Calculated properties

When a neutral N interstitial in CrTi2NbN4 (R3m) (32-atom cell, from the pure elements) is calculated with SevenNet-l3i5 (machine-learned potential), the E_form is 2.96 eV.
When a (110)-oriented PtPd8As2 surface (C2/m) (film thickness 3.8 Å) is calculated with r2SCAN+SOC, the density of states N(E) averaged over approximately E_F ± 0.2 eV is 0.728 states/eV per atom.